Computed values

compound  system  functional  remark  grafting energy per molecule from the vapour onto the ungrafted surface (favourable when negative) [eV]
bare Cu(100)  ordered monolayer of the alkyne C20H38 (R-C≡CH → RCC* + ½ H2, R = octadecyl), 4.51 molecules per nm², 2 per cell  optB88-vdW on rev-vdW-DF2 geometries  not checked against measurements  -3.02